Simulation summary

AgAsCa (space group Pnma, orthorhombic) was studied in r2SCAN with spin–orbit coupling, where its SOC-induced valence-band spin splitting equals 0.00 meV, its spin-splitting coefficient αVB equals 0.00 eV Å, its SOC-induced conduction-band spin splitting equals 0.00 meV and its spin-splitting parameter α of the conduction band equals 0.00 eV Å.